Calculations on ordered Ba0.25Sr0.75Te [#123] with MACE-MPA-0 (machine-learned potential) yield a c44 of 15.21 GPa, a Poisson's ratio νH in the Hill approximation of 0.238, an aggregate compressional wave velocity VP of 3.560 km s⁻¹, a polycrystalline shear wave velocity of 2.089 km s⁻¹ and a Debye temperature ΘD from the average sound velocity of 202.3 K.

Calculations on ZrRuTe [#216] with N12 yield a c44 of 70.60 GPa, a Poisson's ratio νH in the Hill approximation of 0.299, an aggregate compressional wave velocity VP of 5.352 km s⁻¹, a polycrystalline shear wave velocity of 2.863 km s⁻¹ and a Debye temperature ΘD from the average sound velocity of 350.5 K.